Compound; Symmetry; Case; Method; Remark; Result; experiment
TiCd intermetallic; P4/nmm; -; PBEsol; -; "density of states within about 0.2 eV of the Fermi level 0.577 states/eV per atom; mean Fermi velocity 3.727 10⁵ m/s"; -
trirutile CoSb₂O₆; -; -; PBEsol; -; "lattice constant a 4.660 Å; lattice constant c 9.378 Å; density 6.499 g/cm³; mean distance to the nearest neighbour 2.006 Å"; a = 4.64, c = 9.25 Å (trirutile)
ordered SnS₀.₅Te₀.₅; -; nanosheet, +2% biaxial strain in its plane; PET-OMat-S (machine-learned potential); without LO-TO splitting; top optical phonon 271 cm⁻¹; -
titanium molybdenum silicide TiMoSi₄; Amm2; +1% biaxial strain in the (001) plane; PBE; -; "longest distance from Mo to its first shell of neighbours 2.932 Å; strain normal to the (001) plane -1.528 %"; -
SnGe₃Si₂N₈; Pm; -; r2SCAN; -; "lattice constant a 7.935 Å; lattice constant b 3.076 Å; lattice constant c 8.065 Å; density 4.878 g/cm³; mean distance to the nearest neighbour 1.795 Å; β of the conventional cell 119.2 °"; -
SrPt2; Fd-3m; -; LDA; -; volume 19 Å³ per atom; -
cobalt nickel silicide CoNi₂Si₆; Cmcm; -; LDA; -; "density 5.082 g/cm³; mean distance to the nearest neighbour 2.289 Å; lattice constant a 5.316 Å; lattice constant b 15.96 Å; lattice constant c 5.312 Å"; -
ZrTiGeSi₃; C2; -; PET-OMat-S (machine-learned potential); without LO-TO splitting; top optical phonon 377 cm⁻¹; -
Ba4Mg2In2Si3Ge; Fmm2; -1% uniaxial strain along [001]; PBEsol; -; calculated band gap 0.0 eV; -
HgAl2S4; Fd-3m; -; r2SCAN; doubtful: it includes the strain energy of another functional's geometry; energy of formation -1.0 eV per atom; -
InGa2As3; Imm2; -0.5% biaxial strain in the (010) plane; MACE-MPA-0 (machine-learned potential); -; "energy relative to the unstrained cell 0.450 meV/atom; mean in-plane stress, positive in tension -0.563 GPa"; -
Li₃SbS₄; I4̄3m; -; r2SCAN; -; volume 20 Å³ per atom; -
magnesium manganese oxide MgMnO₂; C2/m; -; PBEsol; -; volume 10 Å³ per atom; -
CSi₃; R3m; -; CHGNet 0.3.0 (machine-learned potential); -; volume 14 Å³ per atom; -
Ga7AlP3As5; Cm; -1.5% uniaxial strain along [001]; PBE; -; "energy relative to the unstrained cell 1.927 meV/atom; uniaxial stress, positive in tension -1.711 GPa"; -
Cd₂ZnSeTe₂; P3m1; -; PBE; without LO-TO splitting; top optical phonon 185 cm⁻¹; -
ordered Ta₀.₅Nb₀.₅P; C2; C2 order; PET-OMat-S (machine-learned potential); -; bulk modulus 198 GPa; -
Zn₂SiO₄-II; -; -2% biaxial strain in the (001) plane; PBE; -; strain normal to the (001) plane 2.676 %; -
Co₂PtNiAl₄ intermetallic; P4/mmm; -; PBEsol; -; density of states within about 0.2 eV of the Fermi level 0.436 states/eV per atom; -
ordered W₀.₅Mo₀.₅; Ama2; +1.6% biaxial strain in the (010) plane; EAM (force field); -; "energy relative to the unstrained cell 11.94 meV/atom; mean in-plane stress, positive in tension 7.190 GPa"; -
indium gallium aluminum arsenide InGaAlAs₃; P3m1; -; PBE; -; lowest optical phonon at the zone centre (negative if imaginary) 45.35 cm⁻¹; -
ordered Hf₀.₂₅Zr₀.₇₅S₂; P4̄m2; at 1.5 GPa; PBEsol; -; "lattice constant a 4.341 Å; lattice constant c 12.52 Å; density 4.987 g/cm³; mean distance to the nearest neighbour 2.526 Å; shortest distance from Hf to its first shell of neighbours 2.521 Å; longest distance from Hf to its first shell of neighbours 2.521 Å"; -
BeZn3S4; P3m1; -; PET-MAD-S 1.6+D3(BJ) (machine-learned potential); -; volume 18 Å³ per atom; -
Hg2PBr; P3m1; -; SCAN; -; "density of states within about 0.2 eV of the Fermi level 0.276 states/eV per atom; mean Fermi velocity 6.447 10⁵ m/s"; -
magnesium cadmium zinc oxide MgCd₄Zn₃O₈; Pm; +1.2% uniaxial strain along [001]; PBEsol; doubtful: the gap is so narrow that the bands may be inverted; hole mass (harmonic mean over directions) 0.188 m_e; -
Mn₃Sn intermetallic; I4/mmm; +1.2% biaxial strain in the (001) plane; CHGNet 0.3.0 (machine-learned potential); doubtful: it relaxed to a cell whose proportions differ from the given one's by over 8%; "energy relative to the unstrained cell -0.687 meV/atom; mean in-plane stress, positive in tension 0.609 GPa"; -
GeC; P6₃mc; on the lattice of SiC; PBEsol; -; "mean distance to the nearest neighbour 1.886 Å; mean distance from the Ge site to its 4 nearest neighbours 1.887 Å"; -
LaAgOS; P3m1; +6.75% shear strain between [1-100] and [0001]; PBE; -; "energy relative to the unstrained cell 2.903 meV/atom; shear stress 0.615 GPa"; -
ordered Sn₀.₇₅Si₀.₂₅; P4̄m2; +1.6% uniaxial strain along [110]; r2SCAN; -; mean transverse strain -0.486 %; -
lithium niobium sulfide LiNbS₃; R3̄; +0.75% uniaxial strain along [1-100]; PBEsol; -; mean transverse strain -0.200 %; -
yttrium cadmium indium oxide YCd₂InO₅; P6₃/mmc; -; r2SCAN; -; energy of formation -2.1 eV per atom; -
CdS; P63/mmc; -; PBEsol; doubtful: it includes the strain energy of another functional's geometry; energy relative to the wurtzite structure 129.7 meV/atom; -